* AuCu3 (Pm-3m), 1/2[1-10](111) slip, between atomic planes 2.16 Å apart: r²SCAN slip vector length 2.640 Å
* ZnTe (zinc telluride) (F-43m), 1/6[11-2](111) slip, in the glide set, under 3% tensile strain along the plane's normal, counting the work against that constant stress: r²SCAN slip vector length 2.496 Å